Simulation summary

Q: What does r²SCAN+rVV10 give for the (110) surface of Mg2TeSe (I-42d)?
A: The semilocal electron affinity is 3.04 eV and the semilocal ionisation energy is 6.23 eV.

Task: estimate the DFT (r2SCAN) result for an O interstitial in IrHf3 (I-42m).
Answer: binding energy of one added O atom 5.16 eV, volume that one added O atom takes up 9.6 Å³ and change of the cell's net moment with one O atom added -0.67 μB

Task: estimate the DFT (r2SCAN) result for the (511) surface of AgSe2 (Pa-3).
Answer: surface energy 0.36 J/m2

Task: estimate the DFT (r2SCAN) result for AgNi6La12 (Im-3).
Answer: density 6.76 g/cm³, energy above competing phases -7 meV/atom, cohesive energy 4.33 eV/atom and states at Fermi level 0.94 per eV per atom

Task: estimate the DFT (r2SCAN) result for Bi2SrO6 (P-31m).
Answer: elongation of the equilibrium shape 1, flatness of the equilibrium shape 1.23, mean surface energy of the equilibrium shape 0.78 J/m², formation energy of a 5 nm particle -1.388 eV per atom and sphericity of the equilibrium shape 0.92

Q: What does DFT (r2SCAN) give for Ir3Ru4 (12-30) (P63/m)?
A: The work function is 5.08 eV.

Q: What does derived from HSE06, and from the study of doping limits (r²SCAN+rVV10, against HSE06's band edges) give for Sr3B2O6 (R-3c)?
A: The span between the two doping limits is 5.21 eV.

Task: estimate the DFT (r2SCAN) result for YPd6Cd5 (P2/m).
Answer: bulk modulus 118 GPa

Task: estimate the DFT (r2SCAN) result for the (131) surface of Fe5B6 (Cmmm) (no spin).
Answer: work function 5.27 eV

Q: What does r²SCANh give for Sc11W12MoO48 (P2/m) (remark: the magnetic order is undecided)?
A: The largest atomic moment is 1.60 μB, the magnetisation is 0.21 T and the lead of parallel spins over the best other order is 8 meV per magnetic atom.

Task: estimate the DFT (r2SCAN) result for BiPbPd6 (P4/mmm).
Answer: volume 17.1 Å³/atom

Q: What does DFT (r2SCAN) give for InPd2Gd2 (201) (P4/mbm)?
A: The adsorption energy of H by r2SCAN is -0.52 eV, the adsorption energy of CO by r2SCAN is -1.243 eV and the adsorption energy of H less that of CO by r2SCAN is 0.72 eV.